Simulation summary

We ran LDA on Sr3MoS6 in C2/m (remark: doubtful: it relaxed to a cell whose proportions differ from the given one's by over 8%) and found that its formation energy from the elements is -1.60 eV per atom. When CrTi5 in No. 65 ([001], [010] shear strain component = +3%) is calculated with r2SCAN, the average nearest-neighbor distance ⟨d_NN⟩ is 2.596 angstrom, the shortest Ti nearest-neighbour distance is 2.416 angstrom and the maximum first-shell bond length around titanium is 3.387 angstrom. When MoRu4Ti5 in No. 123 is calculated with MACE-MPA-0 (machine-learned potential) (remark: without LO-TO splitting), the top zone-centre optical mode is 338 cm⁻¹. We ran PBEsol on F6InPd in No. 2 (uniaxial strain ε = -2.4% along [100]) and found that its calculated band-gap energy is 0.00 eV. We ran PBEsol on ordered Cd0.25Hg0.25Zn0.5S in No. 6 (in the unit cell of CdHgZn2Se4) and found that its calculated min. direct gap is 0.528 eV. When FePt3Ni2 in P1 (P1 order) is calculated with r²SCAN+rVV10 (remark: doubtful: it includes the strain energy of another functional's geometry), the configurational energy (C2/m ordering taken as zero) is -17.89 meV per atom. When Ga2O4Sr in No. 62 is calculated with evGW0@r²SCAN, the calculated band-gap energy is 5.05 eV. In the lab, Ga2O4Sr (phase not stated) shows an optical gap of 4.7 eV (optical absorption). When MgGeIn2Sb2O8 in Cm is calculated with SevenNet-0 (machine-learned potential) (remark: doubtful: it relaxed to a cell whose proportions differ from the given one's by over 8%), the K_0 is 39 GPa.